Calculated properties

Q: What does PET-OMAD-S (machine-learned potential) give for CaLa [P4/mmm] (remark: doubtful: the cell and its end members may not have kept one structure)?
A: The enthalpy of mixing ΔH_mix with respect to pure Fm-3m calcium and Fm-3m lanthanum is 94.33 meV per atom.